Calculated properties

Compound, Case, Method, Closest W-Ni approach [Å], Closest W-Al approach [Å], q_Bader(W solute) [e], Change in grain boundary normal expansion with respect to the clean boundary [Å]
W substituting for Al at the Σ3 (112)[1-10] symmetric tilt grain boundary in CsCl-type NiAl, 2.49 solute atoms per nm², r2SCAN meta-GGA, 2.47, 2.58, -0.03, 0.06